Simulation summary

Formula, Symmetry, System, Functional, Remark, Result, expt.
titania(B), -, -, GGA-PBEsol, -, mh* (harmonic average over directions) 3.687 m_e, "TiO2 (anatase, I41/amd): hole mass = 0.8 m_e (298 K)"
orthorhombic IrCoAl4, Cmmm, under uniaxial strain of +0.75% in the [100] direction, AM05, -, computed bandgap 0.00 eV, -
GaAl2PAs2, I-4m2, "+3% biaxial strain in the (001) plane, other dimensions held", PBE+D3(BJ), without LO-TO splitting, ω_max(Γ) 390 cm-1, -
rhombohedral La2Ag17, R-3m, -, r²SCAN, -, computed bandgap 0.00 eV, -
cubic Cu3AgBr4, P-43m, biaxially strained by -1% in the (001) plane, CHGNet 0.3.0+D3(BJ) (machine-learned potential), -, volume per atom 23.7 Å3/atom, -
CdHgSe2, R3m, -, SevenNet-l3i5 (machine-learned potential), -, volume per atom 30.4 Å3/atom, -
tetragonal Co3NiSi8, I4/mmm, biaxially strained by +2.25% in the (001) plane, revTPSS, -, D(E) averaged from about 0.4 eV below to about 0.4 eV above EF 0.261 states/eV per atom; E(ε) − E(0) 8.850 meV per atom; average in-plane stress (tensile positive) 5.168 GPa, -
tetragonal zirconium titanate, P-4m2, -, r²SCAN, -, volume per atom 10.6 Å3/atom, -